{"formula": "clean TiN(100) surface", "case": "bis(ethylcyclopentadienyl)ruthenium adsorbed on a full inhibitor layer of butanoic acid (bound by nPrCOOH → C4H7O2* + ½ H2; 5.6 per nm²), 1.78 nm² cell", "xc": "optB88-vdW//r2SCAN+rVV10", "remark": "not checked against measurements", "molecular ΔE_ads (negative for binding) [eV]": -0.80}